DFT results

Within r2SCAN+rVV10, initially bare monoclinic WO3(001), after replacing 5.5 O per nm² by S (1.08 nm² cell) (remark: from a provisional projection) is found to have an average S–W ICOHP of added S bonded to 1 W of -8.46 eV and an avg. S-W bond order from ICOBI, added S on 1 W of 2.00.